Computed values

Q: What does PET-MAD-S 1.6 (machine-learned potential) give for monoclinic intermetallic Y₄CoNi₃Sn₂ (space group Cm)?
A: The V/N is 20.3 Å³/atom.